Formula  Case  Functional  Remark  Result
SiCl$_3$ adsorbate on delta-Ni$_2$Si(100) indexed with b < a < c, Ni termination, precovered with Si at 13.4 nm⁻²  supercell area of 1.05 nm²  rev-vdW-DF2  this method missed its lab check on clean surfaces; the surface itself rearranges  formation energy (gas-phase references: HCl, SiH$_4$, H$_2$) -3.52 eV; shift in adsorption energy vs. the clean surface (positive if weaker) 0.44 eV
cyclo[CCHCHCHCH] adsorbed on Si-terminated IrSi(011) (axes b < a < c) precovered with 15.3 Si per nm²  1.57 nm² cell  optB88-vdW//rev-vdW-DF2  the same calculation in rev-vdW-DF2 missed its lab check on clean surfaces; the surface itself rearranges; an adsorbed state may be short-lived; the layer is metastable  ΔE$_{form}$ (ref. CH$_4$(g) and H$_2$(g)) 5.01 eV; shift in adsorption energy vs. the clean surface (positive if weaker) -0.64 eV
ZrBr adsorbed on the ZrAl$_3$(110) surface, D0₂₃ structure, Al-terminated  -  optB88-vdW//rev-vdW-DF2  the same calculation in rev-vdW-DF2 missed its lab check  ΔE$_f$ (vs. Zr(s), HBr(g), H$_2$(g)) -2.19 eV
OH on I-precovered Mo(321) (5.4 I/nm²)  supercell area of 1.11 nm²  optB88-vdW//rev-vdW-DF2  the same calculation in rev-vdW-DF2 missed its lab check on clean surfaces  ΔE$_{form}$ (ref. H$_2$O(g) and H$_2$(g)) -1.15 eV; shift in adsorption energy vs. the clean surface (positive if weaker) 0.71 eV
Ti(CH$_3$)$_2$(ads) on the mixed Si–Ti termination of C54-TiSi$_2$(131) (unit cell edges a < b < c)  -  rev-vdW-DF2  this method missed its lab check  ΔE$_f$ (vs. Ti(s), CH$_4$(g), H$_2$(g)) -0.79 eV
SiI$_2$CH$_3$/HfSi(210) adsorption system (Si-terminated surface, crystal axes chosen so that b < c < a)  -  RPBE//rev-vdW-DF2  the same calculation in rev-vdW-DF2 missed its lab check  ΔE$_{form}$ (ref. CH$_4$(g), SiH$_4$(g), HI(g), H$_2$(g)) -1.99 eV
Si vacancy near the interface of pseudomorphic Ge on Si(001)  2.1 Å into the Si from interface 1, at a site bonded to 4 Si, Fermi level at the VBM of Ge, against Si  HISS  one site in one model; the defect moves or rebonds away from this site; not checked against measurements  formation energy of the -1 charge state 3.99 eV
N_O near the a-Al$_2$O$_3$/a-InGa$_3$Zn$_2$O$_8$ interface  1.8 Å into the amorphous Al2O3 from interface 1, at a site bonded to 2 Al + 1 Ga, Fermi level at the VBM of amorphous InGa3Zn2O8, against N2 molecules and O2 molecules  HISS  one site in one model; includes a wider rearrangement of the stack; not checked against measurements  formation energy of the +2 charge state 0.01 eV
an O vacancy near the interface of amorphous HfO2 on monolayer WSe2  2.5 Å into the amorphous HfO2 from interface 1, at a site bonded to 3 Hf, Fermi level at the VBM of monolayer WSe2, against O2 molecules  r2SCAN+rVV10  one site in one model; the defect moves or rebonds away from this site; a lower structure may be missing; not checked against measurements  formation energy of the +2 charge state 3.42 eV
interstitial-type H defect near the interface of an orthorhombic HfO$_2$(100) layer on non-crystalline Al$_2$O$_3$  3.5 Å into the amorphous Al2O3 from interface 1, bonded to 1 O at charge +1, bonded to 2 Al at charge -1, Fermi level at the VBM of orthorhombic HfO2, against H2 molecules  HSE  one site in one model; its depth differs with its charge; not checked against measurements  formation energy of the +1 charge state -3.22 eV
atomic O adsorbed on Si-terminated tetragonal WSi2(112) precovered with 9.6 F per nm²  1.24 nm² cell  optB88-vdW//rev-vdW-DF2  the same calculation in rev-vdW-DF2 missed its lab check on clean surfaces; the surface itself rearranges; may include a further rebuilding of the surface  ΔE$_{form}$ (ref. H$_2$O(g) and H$_2$(g)) -1.48 eV; shift in adsorption energy vs. the clean surface (positive if weaker) -0.41 eV
Sn_Si defect near the polar-face SiO$_2$/4H-SiC interface  1.2 Å into the amorphous SiO2 from interface 2, the C face, (000-1), of 4H-SiC against SiO2, at a site bonded to 1 C + 3 O, Fermi level at the VBM of 4H-SiC, against grey Sn and Si  HISS  one site in one model; includes a wider rearrangement of the stack; its depth differs with its charge; a hybrid's energy for a metal is a doubtful reference; not checked against measurements  formation energy of the -1 charge state 8.42 eV; formation energy of the -2 charge state 11.70 eV
V_Ga near the interface of pseudomorphic Al$_{0.25}$Ga$_{0.75}$N on GaN(0001)  1.6 Å into the Al0.25Ga0.75N from interface 1, the Ga face, (0001), of GaN against Al0.25Ga0.75N, at a site bonded to 4 N, Fermi level at the VBM of GaN, against α-Ga  HISS  one site in one model; a hybrid's energy for a metal is a doubtful reference; not checked against measurements  formation energy of the 0 charge state 8.10 eV; formation energy of the -1 charge state 9.76 eV; formation energy of the -2 charge state 11.94 eV; formation energy of the -3 charge state 14.65 eV
Cl_O in amorphous In-Ga-Zn-O (In:Ga:Zn = 1:1:2)  mean over sites, Fermi level at the conduction band minimum, against ½Cl$_2$ and ½O$_2$  DD-PBE0  a learned potential made the glass; not checked against measurements  energy required to form the defect in charge state +1 1.88 eV
V_As defect in the vicinity of the interface between HfO$_2$ and the In-terminated (001) surface of InAs  8.1 Å into the InAs from interface 1, the upper cation-terminated (001) face of InAs against HfO2, at a site bonded to 4 In, Fermi level at the VBM of InAs, against grey As  HSE  one site in one model; includes a wider rearrangement of the stack; not converged with the cell's size; not checked against measurements  formation energy of the -3 charge state 5.67 eV
interstitial C near the interface of Al2O3 on 4H-SiC(0001)  4.4 Å into the 4H-SiC from interface 1, the Si face, (0001), of 4H-SiC against Al2O3, bonded to 1 C + 2 Si at charge +2, bonded to 1 C + 3 Si at charge -2, Fermi level at the VBM of 4H-SiC, against graphite  r²SCAN  one site in one model; not checked against measurements  formation energy of the +2 charge state 4.56 eV; formation energy of the +1 charge state 5.16 eV; formation energy of the 0 charge state 6.37 eV; formation energy of the -1 charge state 8.35 eV; formation energy of the -2 charge state 10.74 eV
HCOO adsorbed on Rh(211) precovered with 1.7 (MeCp) per nm²  1.78 nm² cell  rev-vdW-DF2  this method missed its lab check on clean surfaces; the layer has a lower arrangement that the search missed  formation energy (gas-phase references: H$_2$O, CH$_4$, H$_2$) 0.57 eV
BF$_2$ on the (100) surface of iridium  -  rev-vdW-DF2  this method missed its lab check  formation energy (gas-phase references: HF, BH$_3$, H$_2$) -3.88 eV
CH$_3$N(CH)CHC(CH$_2$)O on the Ni/Si-terminated NiSi(010) surface (b < a < c setting)  -  RPBE//rev-vdW-DF2  the same calculation in rev-vdW-DF2 missed its lab check  ΔE$_{form}$ (ref. CH$_4$(g), NH$_3$(g), H$_2$O(g), H$_2$(g)) 6.56 eV
NH$_2$ adsorbed on the Ru(10$\bar{1}$5) surface with 1.8 preadsorbed Cp ligands per nm²  supercell area of 1.69 nm²  RPBE//rev-vdW-DF2  the same calculation in rev-vdW-DF2 missed its lab check on clean surfaces  ΔE$_{form}$ (ref. NH$_3$(g) and H$_2$(g)) -0.60 eV
cyclo[C(CHCH)CHCHCHCH]/Ni$_2$Al$_3$(10$\bar{1}$1) adsorption system (Al-terminated surface)  -  rev-vdW-DF2  this method missed its lab check  ΔE$_{form}$ (ref. CH$_4$(g) and H$_2$(g)) 6.48 eV
Ga_Al near the a-Al$_2$O$_3$/a-In$_3$GaZn$_2$O$_8$ interface  0.6 Å into the amorphous Al2O3 from interface 2, at a site bonded to 5 O, Fermi level at the VBM of amorphous In3GaZn2O8, against α-Ga and fcc Al  r²SCAN  one site in one model; not checked against measurements  formation energy of the 0 charge state 2.90 eV
O$_2$ interstitial in amorphous In-Ga oxide with a cation ratio of In:Ga = 2:1  at a site beside a void where it rests at charge 0 as a triplet O2 molecule, with O bonded to In at 2.33 Å, In at 2.52 Å, and O bonded to In at 2.64 Å, In at 2.65 Å, Fermi level at the conduction band minimum, against O2 gas  HSE06 (relaxed in HSE06)  a learned potential made the glass; not checked against measurements, and a related check on crystals missed; without dispersion; one site in one model  energy required to form the defect in charge state -1 1.08 eV; energy required to form the defect in charge state -2 0.26 eV
a Si vacancy near the interface of Si3N4 on Si(111)  7.0 Å into the Si from interface 1, at a site bonded to 4 Si, Fermi level at the VBM of Si, against Si  HISS  one site in one model; a nearby site is lower; a lower state of another sort isn't counted; not converged with the cell's size; not checked against measurements  formation energy of the -2 charge state 7.13 eV